Computed values

* CoCu3Ga6 [P3m1], (10-12) facet: r2SCAN meta-GGA r2SCAN energy change on adsorption of NH3 without dissociation -0.89 eV
* Sc9Sb5O5 [P4/n], (0 0 1) facet: r2SCAN meta-GGA r2SCAN energy change on adsorption of NH3 without dissociation -1.02 eV